{"compound": "rubidium silver iron fluoride RbAgFeF6", "space_group": "Pnma", "method": "r2SCAN+U", "maximum atomic magnetic moment μ_max [Bohr magnetons]": 4.05, "μ_0M_s [T]": 0.00, "magnetic energy difference ΔE = E_other − EFM (lowest-energy other order) [meV per magnetic atom]": -38}